Q: What does LAK on r2SCAN geometries give for an O atom (bonded to 2 Ga and 1 Zn; 3.51 Å from the defect) at an O vacancy holding two H (charge +2; as one H on metal and a hydroxyl; the missing O was bonded to 2 Ga and 1 Zn; nearest metals Ga at 1.8 Å, Ga at 1.9 Å, Zn at 2.5 Å, Zn at 3.9 Å and Ga at 3.9 Å) in InGaZnO4 in the amorphous phase (remark: such values missed their lab check; a learned potential made the glass)?
A: The ¹⁷O quadrupolar coupling constant C_Q is 4.58 MHz.